Simulation summary

## a-Y2Si2O7, reaction Si-O + NH3 → Si-NH2 + H-O of one molecule with one Si-O bond, product, typical Si–O bond of 1.64 Å, attacked Si: 4 O, leaving O: 1 Si, 2 Y at 121°, 128° to the bond
r2SCAN+rVV10 results
remark: a learned potential made the glass; other bonds change too
internuclear distance r between the attacked silicon and the leaving oxygen: 4.02 Å
Si–N_mol distance at the attacked Si: 1.78 Å
distance between the N of the molecule and the transferred H: 5.33 Å
leaving O–transferred H separation: 0.97 Å

## OH-containing amorphous SiO2 (OH/Si molar ratio 1/6, cell composition Si36O75H6), reaction Si-OH + CH3OH → Si-OCH3 + H2O of one molecule with one Si-OH bond, at one 1.62 Å bond picked for a low product, with the attacked Si bonded to 4 O, and the leaving O to 1 H and 1 Si at an angle of 115° to the bond, with the molecule beside it, before it reacts
r2SCAN+rVV10 results
remark: the glass is a bond-switching model
internuclear distance r between the attacked silicon and the leaving oxygen: 1.61 Å
Si–O_mol distance at the attacked Si: 3.44 Å
distance between the O of the molecule and the transferred H: 0.97 Å
leaving O–transferred H separation: 3.02 Å

## OSG (SiCOH) with a Si-CH2-Si to Si-O-Si ratio of 1:3 (Si32C16O48H32 cell), reaction Si-O + CH3OH → Si-OCH3 + H-O of one molecule with one Si-O bond, pre-reactive complex, one typical scissile bond (1.62 Å), attack at Si bearing 3 O and 1 C, leaving-group O attached to 2 Si, angle at O of 143°
r2SCAN+rVV10 results
remark: the glass is a bond-switching model
internuclear distance r between the attacked silicon and the leaving oxygen: 1.63 Å
Si–O_mol distance at the attacked Si: 3.80 Å
distance between the O of the molecule and the transferred H: 0.97 Å
leaving O–transferred H separation: 2.08 Å

## a-ZrSiO4, reaction Si-O + NH3 → Si-NH2 + H-O of one molecule with one Si-O bond, single bond site chosen for a low-lying transition state (Si–O, 1.64 Å), Si attacked with 4 O bonded, O leaving with 1 Si and 2 Zr bonded at 100° and 137° to the bond, in the final (product) state
r2SCAN+rVV10 results
remark: a learned potential made the glass; other bonds change too
internuclear distance r between the attacked silicon and the leaving oxygen: 2.96 Å
Si–N_mol distance at the attacked Si: 1.76 Å
distance between the N of the molecule and the transferred H: 2.45 Å
leaving O–transferred H separation: 0.97 Å